Computed values

Formula; Symmetry; Case; Method; Result
S3Sc2; No. 148; at 1 GPa; r²SCAN+D3(BJ); atomic volume 21.1 Å³ per atom
AsF3O4Sn3; No. 146; -; SevenNet-l3i5 (machine-learned potential); atomic volume 20.2 Å³ per atom
HfP4Sr2Zr; No. 10; -; BEEF-vdW; mean density of states in a window of roughly ±0.2 eV centred on EF 0.122 states/eV per atom
BaCaS2; No. 194; -; N12; atomic volume 26.5 Å³ per atom